DFT-PBEsol run on ZrS2 (zirconium disulphide), 2D sheet finished: average nearest-neighbour interatomic distance = 2.550 Å, vertical distance between the top and bottom atoms = 2.899 Å, cell parameter a = 3.633 Å, average distance from the S site to its 3 nearest neighbors = 2.550 Å
PET-OMAD-S (machine-learned potential) run on tetragonal B2Te5 in I4/m finished: GH = 27.56 GPa, isotropic Young's modulus in the Voigt–Reuss–Hill (VRH) scheme = 63.26 GPa, stiffness matrix element C11 = 64.74 GPa, stiffness matrix element C12 = -7.08 GPa, stiffness matrix element C13 = 15.54 GPa, stiffness matrix element C33 = 115.4 GPa
DFT-PBE run on tetragonal CuGe2 in I4/mmm (remark: doubtful: it includes the strain energy of another functional's geometry) finished: enthalpy of formation = 0.30 eV atom⁻¹
AM05 run on monoclinic TaW6 in C2/m, -3.6% biaxial strain parallel to (001) (remark: doubtful: the k-mesh, or the interpolation on it, may be too coarse) finished: DOS near EF (about ±0.2 eV) = 0.402 states/eV per atom
DFT-PBE run on W3MoO12 in I4mm (remark: doubtful) finished: effective mass of electrons = 0.23 m₀
DFT-PBE run on orthorhombic PdNi6CuIn4 in Pmm2 finished: enthalpy of formation = -0.03 eV atom⁻¹
PBE0@PBE run on trigonal MgB2Cl8 in P-3m1, cell parameters taken from MgB2Br8 finished: calculated direct gap Eg,dir = 5.019 eV
DFT-PBEsol run on trigonal Sn2GeSe3 in P-3m1 finished: enthalpy of formation = -0.38 eV atom⁻¹
DFT-PBEsol run on tetragonal Mn3PtN in P-4m2 finished: magnetic moment per atom = 0.00 Bohr magnetons per atom
GW (G₀W₀@PBE) run on trigonal LiAlS2 (lithium aluminum disulfide) in P3m1, +3% biaxial strain in (0001), no Poisson relaxation finished: calculated direct gap Eg,dir = 3.022 eV
PBE+D3(BJ) run on trigonal In2AlN2Sb in P3m1 finished: volume per atom = 18.2 Å³/atom
DFT (LDA) run on NbWO4 in Cmmm, +2.25% uniaxial strain along [001] finished: DOS near EF (about ±0.2 eV) = 0.516 states/eV per atom